Simulation summary

Task: estimate the RPA@r2SCAN result for TiPdNiSn [F-43m].
Answer: formation enthalpy -0.54 eV atom⁻¹

Q: What does PET-OMat-S (machine-learned potential) give for PtCo2Pd [P4mm] (remark: without LO-TO splitting)?
A: The ω_max(Γ) is 238 cm-1.